crystal & symmetry & system & theory & remark & result & experiment \\
\hline
ordered FrZn0.5Cd0.5As & No. 187 & superlattice period 1 + 1 & PBEsol & - & average volume per atom 33.0 Å3/atom & - \\
ordered TiMg0.5Zn0.5Ga & No. 164 & superlattice period 2 + 2 & HSEsol & doubtful: differences from other cells or methods may come from unequal k-meshes, smearings or other settings & mean density of states in a window of roughly ±0.4 eV centred on E_F 0.357 states/eV per atom & - \\
Cr4BC & P4/nbm & 1 + 1 superlattice & SevenNet-0 (machine-learned potential) & - & bulk modulus B 314 GPa & - \\
MgLaGa4 & No. 216 & - & r²SCAN+SOC & - & mean density of states in a window of roughly ±0.4 eV centred on E_F 0.646 states/eV per atom & - \\
cubic LaAlO3 & No. 221 & - & evGW0@r²SCAN & - & reflectivity R(λ = 589 nm) 11.47 %; index of refraction at 589 nm 2.024; k at 589 nm 0.000 & LaAlO3 (R-3c): refractive index 2 (single crystal, at 611 nm) \\
NbPd3 & Pmmn & - & MACE-MPA-0 (machine-learned potential) & - & ΔE_f -0.42 eV per atom & - \\
ordered Zr2Te0.25Se0.5S0.25 & No. 8 & superlattice period 1 + 1 & SevenNet-0 (machine-learned potential) & - & ΔE_f -0.81 eV per atom & - \\
Sr3CaCuAgSb2 & No. 25 & superlattice period 1 + 1 & HSE06 & - & ΔE_f -0.68 eV per atom & - \\
MoPt2Co & No. 63 & - & SOGGA11 & - & mean density of states in a window of roughly ±0.4 eV centred on E_F 1.063 states/eV per atom; degree of spin polarisation around E_F -14.70 %; largest atomic spin magnetic moment 0.641 Bohr magnetons & - \\
Ti4Ga2GeC & P-6m2 & 2 + 2 superlattice & LDA & - & mean density of states in a window of roughly ±0.4 eV centred on E_F 0.687 states/eV per atom & - \\
ordered Cr4In0.5Ga0.5 & No. 85 & superlattice period 2 + 2 & r²SCAN-L & - & average volume per atom 12.4 Å3/atom & - \\
Hf2ZrTaW4Si4 & No. 38 & superlattice period 1 + 1 & r2SCAN & - & average volume per atom 15.9 Å3/atom & - \\